Computed values

With r²SCAN, we obtain for YMg$_{11}$Au [C2/m, no. 12] an EFG tensor eigenvalue V$_{zz}$ for Y of 1.63 ×10²¹ V/m² and an asymmetry parameter of the electric field gradient at Y of 0.92.
With r²SCAN, we obtain for Y$_3$Pd$_2$Au$_3$ [P-62m, no. 189] an EFG tensor eigenvalue V$_{zz}$ for Y of 3.97 ×10²¹ V/m², an asymmetry parameter of the electric field gradient at Y of 0.46, an EFG tensor eigenvalue V$_{zz}$ for Pd of 13.5 ×10²¹ V/m², an asymmetry parameter of the electric field gradient at Pd of 0.00, a magnitude of the Pd quadrupole coupling constant of 215 MHz and a highest NQR transition frequency for Pd of 64.5 MHz.
With r²SCAN, we obtain for Hf$_3$Sn [Pm-3m, no. 221] an EFG tensor eigenvalue V$_{zz}$ for Hf of -25.7 ×10²¹ V/m², an asymmetry parameter of the electric field gradient at Hf of 0.00, a magnitude of the Hf quadrupole coupling constant of 2094 MHz, a highest NQR transition frequency for Hf of 449 MHz and an EFG tensor eigenvalue V$_{zz}$ for Sn of 0.00 ×10²¹ V/m².
Calculations on K2MgZn2Se4 [C2/m] with r²SCAN+rVV10 yield an EFG tensor eigenvalue V$_{zz}$ for K of -0.64 ×10²¹ V/m², an asymmetry parameter of the electric field gradient at K of 0.33, a magnitude of the K quadrupole coupling constant of 0.940 MHz, a highest NQR transition frequency for K of 0.479 MHz, an EFG tensor eigenvalue V$_{zz}$ for Mg of 2.34 ×10²¹ V/m² and an asymmetry parameter of the electric field gradient at Mg of 0.09.
Calculations on Mg$_3$(AsO$_4$)$_2$ [P2$_1$/c, no. 14] with r²SCAN yield an EFG tensor eigenvalue V$_{zz}$ for As of -3.45 ×10²¹ V/m², an asymmetry parameter of the electric field gradient at As of 0.76, a magnitude of the As quadrupole coupling constant of 25.9 MHz and a highest NQR transition frequency for As of 14.2 MHz.
Calculations on Cs$_7$TaAs$_4$ [Pmn2$_1$, no. 31] with r²SCAN+rVV10 yield an EFG tensor eigenvalue V$_{zz}$ for Ta of -4.21 ×10²¹ V/m², an asymmetry parameter of the electric field gradient at Ta of 0.94, a magnitude of the Ta quadrupole coupling constant of 322 MHz and a highest NQR transition frequency for Ta of 62.5 MHz.
With r²SCAN+U+rVV10, we obtain for TlNiRhCl$_6$ [P312, no. 149] an EFG tensor eigenvalue V$_{zz}$ for Rh of 0.67 ×10²¹ V/m², an asymmetry parameter of the electric field gradient at Rh of 0.00, an EFG tensor eigenvalue V$_{zz}$ for Cl of 15.8 ×10²¹ V/m², an asymmetry parameter of the electric field gradient at Cl of 0.97, a magnitude of the Cl quadrupole coupling constant of 31.3 MHz and a highest NQR transition frequency for Cl of 17.9 MHz.
Calculations on CsFeMo₂O₈ [P3̄] with r²SCAN+U yield an EFG tensor eigenvalue V$_{zz}$ for Mo of 2.90 ×10²¹ V/m², an asymmetry parameter of the electric field gradient at Mo of 0.01, a magnitude of the Mo quadrupole coupling constant of 1.54 MHz and a highest NQR transition frequency for Mo of 0.463 MHz.
Calculations on ScMg2Sn2 [Cmcm] with r²SCAN yield an EFG tensor eigenvalue V$_{zz}$ for Sc of -0.22 ×10²¹ V/m², an asymmetry parameter of the electric field gradient at Sc of 0.10, a magnitude of the Sc quadrupole coupling constant of 1.15 MHz and a highest NQR transition frequency for Sc of 0.247 MHz.
With r²SCAN+rVV10, we obtain for BaYCl5 [C2/c] an EFG tensor eigenvalue V$_{zz}$ for Ba of -6.69 ×10²¹ V/m², an asymmetry parameter of the electric field gradient at Ba of 0.74, a magnitude of the Ba quadrupole coupling constant of 38.2 MHz, a highest NQR transition frequency for Ba of 20.8 MHz, an EFG tensor eigenvalue V$_{zz}$ for Y of 8.58 ×10²¹ V/m² and an asymmetry parameter of the electric field gradient at Y of 0.66.
With r²SCAN+rVV10, we obtain for NiNSe [P2$_1$/c, no. 14] an EFG tensor eigenvalue V$_{zz}$ for Ni of -3.96 ×10²¹ V/m², an asymmetry parameter of the electric field gradient at Ni of 0.02, a magnitude of the Ni quadrupole coupling constant of 15.5 MHz, a highest NQR transition frequency for Ni of 7.76 MHz, an EFG tensor eigenvalue V$_{zz}$ for N of -11.4 ×10²¹ V/m² and an asymmetry parameter of the electric field gradient at N of 0.00.
Calculations on AgCuNpCl$_6$ [P-31c, no. 163] with r²SCAN+U+rVV10 yield an EFG tensor eigenvalue V$_{zz}$ for Ag of -0.91 ×10²¹ V/m², an asymmetry parameter of the electric field gradient at Ag of 0.00, an EFG tensor eigenvalue V$_{zz}$ for Cu of -0.036 ×10²¹ V/m², an asymmetry parameter of the electric field gradient at Cu of 0.00, a magnitude of the Cu quadrupole coupling constant of 0.190 MHz and a highest NQR transition frequency for Cu of 0.095 MHz.
Calculations on CaBiO$_2$At [I4mm, no. 107] with r²SCAN yield an EFG tensor eigenvalue V$_{zz}$ for Ca of 2.71 ×10²¹ V/m², an asymmetry parameter of the electric field gradient at Ca of 0.00, a magnitude of the Ca quadrupole coupling constant of 2.67 MHz, a highest NQR transition frequency for Ca of 0.573 MHz, an EFG tensor eigenvalue V$_{zz}$ for Bi of -16.3 ×10²¹ V/m² and an asymmetry parameter of the electric field gradient at Bi of 0.00.
With r²SCAN, we obtain for LaPdCuGa [R3m] an EFG tensor eigenvalue V$_{zz}$ for Ga of 7.28 ×10²¹ V/m², an asymmetry parameter of the electric field gradient at Ga of 0.00, a magnitude of the Ga quadrupole coupling constant of 30.1 MHz and a highest NQR transition frequency for Ga of 15.0 MHz.
With r²SCAN+rVV10, we obtain for Nb5S2 [I4/mmm] an EFG tensor eigenvalue V$_{zz}$ for S of 1.39 ×10²¹ V/m², an asymmetry parameter of the electric field gradient at S of 0.00, a magnitude of the S quadrupole coupling constant of 2.34 MHz and a highest NQR transition frequency for S of 1.17 MHz.
With r²SCAN, we obtain for Sc2NiIn [P4/mmm] an EFG tensor eigenvalue V$_{zz}$ for Sc of 0.65 ×10²¹ V/m², an asymmetry parameter of the electric field gradient at Sc of 0.00, a magnitude of the Sc quadrupole coupling constant of 3.44 MHz, a highest NQR transition frequency for Sc of 0.738 MHz, an EFG tensor eigenvalue V$_{zz}$ for Ni of 0.47 ×10²¹ V/m² and an asymmetry parameter of the electric field gradient at Ni of 0.00.
Calculations on K$_4$Er(P$_3$O$_9$)$_2$Cl·3H$_2$O [P6$_3$/m, no. 176] with r²SCAN yield an EFG tensor eigenvalue V$_{zz}$ for Cl of -0.024 ×10²¹ V/m², an asymmetry parameter of the electric field gradient at Cl of 0.00, a magnitude of the Cl quadrupole coupling constant of 0.047 MHz and a highest NQR transition frequency for Cl of 0.024 MHz.
With r²SCAN, we obtain for Y3MgRu2 [P4/mmm] an EFG tensor eigenvalue V$_{zz}$ for Mg of -0.05 ×10²¹ V/m², an asymmetry parameter of the electric field gradient at Mg of 0.00, a magnitude of the Mg quadrupole coupling constant of 0.259 MHz, a highest NQR transition frequency for Mg of 0.078 MHz, an EFG tensor eigenvalue V$_{zz}$ for Ru of 2.11 ×10²¹ V/m² and an asymmetry parameter of the electric field gradient at Ru of 0.00.
Calculations on ordered Hf$_{0.5}$Ti$_{0.5}$SiAs [P4mm, no. 99] with r²SCAN yield an EFG tensor eigenvalue V$_{zz}$ for Hf of 4.69 ×10²¹ V/m², an asymmetry parameter of the electric field gradient at Hf of 0.00, a magnitude of the Hf quadrupole coupling constant of 382 MHz, a highest NQR transition frequency for Hf of 81.9 MHz, an EFG tensor eigenvalue V$_{zz}$ for Ti of -0.88 ×10²¹ V/m² and an asymmetry parameter of the electric field gradient at Ti of 0.00.
Calculations on Cu2ZnGeSe4 [I-4] with r²SCAN yield an EFG tensor eigenvalue V$_{zz}$ for Zn of -0.54 ×10²¹ V/m², an asymmetry parameter of the electric field gradient at Zn of 0.00, a magnitude of the Zn quadrupole coupling constant of 1.60 MHz, a highest NQR transition frequency for Zn of 0.480 MHz, an EFG tensor eigenvalue V$_{zz}$ for Ge of -0.076 ×10²¹ V/m² and an asymmetry parameter of the electric field gradient at Ge of 0.00.
With r²SCAN, we obtain for Zr$_2$Cd [I4/mmm, no. 139] an EFG tensor eigenvalue V$_{zz}$ for Zr of -1.10 ×10²¹ V/m², an asymmetry parameter of the electric field gradient at Zr of 0.00, a magnitude of the Zr quadrupole coupling constant of 4.69 MHz, a highest NQR transition frequency for Zr of 1.41 MHz, an EFG tensor eigenvalue V$_{zz}$ for Cd of -11.5 ×10²¹ V/m² and an asymmetry parameter of the electric field gradient at Cd of 0.00.
Calculations on Li3FeHP2O8 [P-1] with r²SCAN+U yield an EFG tensor eigenvalue V$_{zz}$ for P of 2.22 ×10²¹ V/m² and an asymmetry parameter of the electric field gradient at P of 0.44.
Calculations on CsRbGeO$_2$S [C2/m, no. 12] with r²SCAN yield an EFG tensor eigenvalue V$_{zz}$ for S of 16.2 ×10²¹ V/m², an asymmetry parameter of the electric field gradient at S of 0.15, a magnitude of the S quadrupole coupling constant of 27.1 MHz and a highest NQR transition frequency for S of 13.6 MHz.
Calculations on Sr6RhAg [P-31c] with r²SCAN yield an EFG tensor eigenvalue V$_{zz}$ for Ag of 1.08 ×10²¹ V/m² and an asymmetry parameter of the electric field gradient at Ag of 0.00.
With r²SCAN+rVV10, we obtain for C$_4$H$_{12}$AgNSe$_5$ [Cc, no. 9] an EFG tensor eigenvalue V$_{zz}$ for Ag of 6.11 ×10²¹ V/m², an asymmetry parameter of the electric field gradient at Ag of 0.18, an EFG tensor eigenvalue V$_{zz}$ for N of -0.189 ×10²¹ V/m², an asymmetry parameter of the electric field gradient at N of 0.74, a magnitude of the N quadrupole coupling constant of 0.094 MHz and a highest NQR transition frequency for N of 0.088 MHz.
With r²SCAN, we obtain for V$_5$Zn$_2$Ga$_2$ [C2/m, no. 12] an EFG tensor eigenvalue V$_{zz}$ for Zn of -5.55 ×10²¹ V/m², an asymmetry parameter of the electric field gradient at Zn of 0.02, a magnitude of the Zn quadrupole coupling constant of 16.4 MHz, a highest NQR transition frequency for Zn of 4.91 MHz, an EFG tensor eigenvalue V$_{zz}$ for Ga of 2.81 ×10²¹ V/m² and an asymmetry parameter of the electric field gradient at Ga of 0.05.
Calculations on La8RuRh5 [I-4] with r²SCAN yield an EFG tensor eigenvalue V$_{zz}$ for Ru of -10.6 ×10²¹ V/m², an asymmetry parameter of the electric field gradient at Ru of 0.00, a magnitude of the Ru quadrupole coupling constant of 118 MHz and a highest NQR transition frequency for Ru of 35.5 MHz.
With r²SCAN+U, we obtain for Ba4MnSb3O12 [Im-3m] an EFG tensor eigenvalue V$_{zz}$ for Ba of -2.06 ×10²¹ V/m², an asymmetry parameter of the electric field gradient at Ba of 0.00, a magnitude of the Ba quadrupole coupling constant of 11.8 MHz, a highest NQR transition frequency for Ba of 5.88 MHz, an EFG tensor eigenvalue V$_{zz}$ for Sb of -18.8 ×10²¹ V/m² and an asymmetry parameter of the electric field gradient at Sb of 0.00.
Calculations on BaMg$_2$Ir$_2$ [I4/mmm, no. 139] with r²SCAN yield an EFG tensor eigenvalue V$_{zz}$ for Ba of 4.74 ×10²¹ V/m², an asymmetry parameter of the electric field gradient at Ba of 0.00, a magnitude of the Ba quadrupole coupling constant of 27.1 MHz, a highest NQR transition frequency for Ba of 13.5 MHz, an EFG tensor eigenvalue V$_{zz}$ for Mg of 0.91 ×10²¹ V/m² and an asymmetry parameter of the electric field gradient at Mg of 0.00.
With r²SCAN+rVV10, we obtain for FrNbSe$_3$ [P6$_3$mc, no. 186] an EFG tensor eigenvalue V$_{zz}$ for Fr of 7.11 ×10²¹ V/m², an asymmetry parameter of the electric field gradient at Fr of 0.00, an EFG tensor eigenvalue V$_{zz}$ for Nb of -1.94 ×10²¹ V/m², an asymmetry parameter of the electric field gradient at Nb of 0.00, a magnitude of the Nb quadrupole coupling constant of 15.0 MHz and a highest NQR transition frequency for Nb of 2.50 MHz.
With r²SCAN, we obtain for AcPd$_2$Al$_3$ [P6/mmm, no. 191] an EFG tensor eigenvalue V$_{zz}$ for Ac of 23.5 ×10²¹ V/m², an asymmetry parameter of the electric field gradient at Ac of 0.00, an EFG tensor eigenvalue V$_{zz}$ for Pd of -4.21 ×10²¹ V/m², an asymmetry parameter of the electric field gradient at Pd of 0.00, a magnitude of the Pd quadrupole coupling constant of 67.2 MHz and a highest NQR transition frequency for Pd of 20.1 MHz.
With r²SCAN, we obtain for spinel CuFeRh$_4$S$_8$ [F-43m, no. 216] an EFG tensor eigenvalue V$_{zz}$ for Cu of -0.114 ×10²¹ V/m², an asymmetry parameter of the electric field gradient at Cu of 0.00, a magnitude of the Cu quadrupole coupling constant of 0.607 MHz, a highest NQR transition frequency for Cu of 0.303 MHz, an EFG tensor eigenvalue V$_{zz}$ for Fe of -0.112 ×10²¹ V/m² and an asymmetry parameter of the electric field gradient at Fe of 0.00.